Computed values

According to HSE06, as a correction to r2SCAN+rVV10, a (110)-oriented tetragonal SnGa$_{2}$Te surface (I-42d) has an ionization energy of the lowest-energy surface (HSE06) of 4.68 eV and an EA (HSE06) of 3.80 eV.